DFT results

| compound | space group | theory | theoretical E_gap [eV] |
|---|---|---|---|
| ZnPbAs2 | #122 | HSE06 | 0.0 |